{"formula": "10H-zinc(II) sulfide", "case": "+0.8% isotropic strain within the (0001) plane", "observed": "unstrained ZnS (phase not stated): electron mass 0.28 m_e (300 K)", "xc": "r²SCAN", "conduction-band effective mass [m_e]": 0.20}
{"formula": "Ag3Cu5O4", "sg": "Cm, #8", "case": "ε = +1.6% along [001], all other strain components zero", "xc": "GGA-PBEsol", "remark": "doubtful: the gap is so narrow that the bands may be inverted", "conduction-band effective mass [m_e]": 0.80}
{"formula": "HfZrO4 (hafnium zirconate)", "sg": "Pmmn, #59", "case": "+2.4% biaxial strain in (001), no Poisson relaxation", "xc": "GGA-PBE", "conduction-band effective mass [m_e]": 0.92}
{"formula": "Sn2ZrTiO6", "sg": "P4mm, #99", "xc": "GGA-PBEsol", "conduction-band effective mass [m_e]": 0.34}
{"formula": "SnGeHf2O6", "case": "sheet, +0.5% biaxial strain in its plane", "xc": "GGA-PBEsol", "conduction-band effective mass [m_e]": 1.17}
{"formula": "YAlO3 (yttrium monoaluminate)", "sg": "R-3c, #167", "xc": "r²SCAN", "conduction-band effective mass [m_e]": 1.02}
{"formula": "YAlN2", "sg": "P3m1", "xc": "PW91", "conduction-band effective mass [m_e]": 0.26}
{"formula": "TaNbO5", "sg": "P21/m, #11", "case": "at a pressure of 4 GPa", "xc": "GGA-PBE", "conduction-band effective mass [m_e]": 0.55}
{"formula": "t-hafnium dioxide", "xc": "GGA-PBE", "remark": "doubtful: the result may have an error that comes from the set-up or the analysis", "conduction-band effective mass [m_e]": 0.87}
{"formula": "Ce2TiO6", "sg": "P-3m1, #164", "case": "in the unit cell of Ce2ZrO6", "xc": "GGA-PBEsol", "remark": "doubtful", "conduction-band effective mass [m_e]": 5.31}
{"formula": "TiSi4C5", "sg": "R3m", "case": "+2% biaxial strain in the (0001) plane, other dimensions held", "xc": "GGA-PBE", "conduction-band effective mass [m_e]": 0.85}
{"formula": "CsPbBr3 (cesium lead tribromide)", "sg": "Pm-3m, #221", "case": "in the unit cell of CsHgBr3", "xc": "GGA-PBEsol", "conduction-band effective mass [m_e]": 0.09}